Calculated properties

Calculations on Tl2Zn(H2P2O7)2·2H2O (#2) with r²SCAN yield a hole effective mass at 8° from the b axis of 2.3 m_0, a hole effective mass at 11° from [10−1] of 9.3 m_0 and a hole effective mass at 15° from [101] of 21 m_0. Calculations on the 119Sn Mössbauer resonance in BaPbSn2Se4 (#10) with r2SCAN+rVV10 yield a ⟨δ⟩ relative to CaSnO3 or SnO2 of 3.90 mm/s. With HSE06, we obtain for Ba3AlHO4 (Pnma) a theoretical bandgap of 5.31 eV. With r²SCAN, we obtain for BaRhIr2Ga4 (#166) a barium 5d density of states at the Fermi energy per eV per barium atom of 0.72, a rhodium 4d density of states at the Fermi energy per eV per rhodium atom of 0.42, an iridium 5d density of states at the Fermi energy per eV per iridium atom of 0.44, a gallium 4s density of states at the Fermi energy per eV per gallium atom of 0.025 and a gallium 4p density of states at the Fermi energy per eV per gallium atom of 0.20. Calculations on SrPd4Ge12 (#204) with r²SCAN yield an average volume per atom of 19.2 A^3/atom. With r²SCAN, we obtain for TiCoRuZn (P4mm) a plasma frequency ωp of 2.98 eV, a √⟨v_F²⟩ of 2.98 ×10⁵ m/s, a resistivity–mean free path product (ρλ) of 17.9 ×10⁻¹⁶ Ω m², a lowest free-carrier plasma energy of 1.56 eV, a maximum plasma energy ħω_p of 3.48 eV and an electrical resistivity times electron mean free path (ρ·λ) for transport along the best axis of 13.3 ×10⁻¹⁶ Ω m². With r2SCAN+U, we obtain for Cr4O3F9 (#1) a Cr–O nearest-neighbor distance of 1.64 angstrom and a Cr–F nearest-neighbor distance of 1.87 angstrom. With r2SCAN+rVV10, we obtain for In4SbS8 (Cm) a Vzz(Sb) of -18.7 ×10²¹ V/m², an EFG asymmetry (Sb) of 0.15, a Sb quadrupolar coupling magnitude of 246 MHz and a highest ν_NQR(Sb) of 73.4 MHz.